At the r²SCAN level, TiMoW4PtAl (Pm) shows a mean Mo–neighbor distance (14 nearest neighbors) of 2.901 angstrom and a mean W–neighbor distance (14 nearest neighbors) of 2.898 angstrom.